Calculated properties

alpha-aluminum(III) oxide, Zn_i / r²SCAN with HSE06 band edges (remark: further charges may be stable) / emission linewidth at 300 K for hole capture by the 0 charge state 0.87 eV
NpO2F2 (neptunyl difluoride) (R-3m, rhombohedral), (0001) slab, O-terminated, with NpF2 beneath / r²SCAN+rVV10 / on-site magnetic moment μ of the outermost Np atoms 0.75 Bohr magnetons
α-quartz silicon(IV) oxide, migration of the Au interstitial, charge state -1 / HSE06 (remark: this method missed its lab check) / [0 0 1] migration barrier 0.40 eV
cubic zinc thioindate, In-site Sm, under the most favorable growth conditions for the defect / r²SCAN with HSE06 band edges / formation energy at the VBM for charge state +2 1.38 eV / formation energy at the VBM for charge state 0 0.86 eV